1. Hf diffusion along the Ir(111)/Ti-terminated TiN(111) coincidence interface, lattices matched 16:13 by surface cells, in-plane rotation 13.9°, TiN lattice strained to fit by 0.8% and 0.8%: RPBE (remark: the same calculation in r2SCAN missed its lab check; an idealized interface; metastable, as the host can rebuild around the defect) relative energy of the substitutional Hf–vacancy pair on Ir sites, referenced to the most stable Hf state there 0.87 eV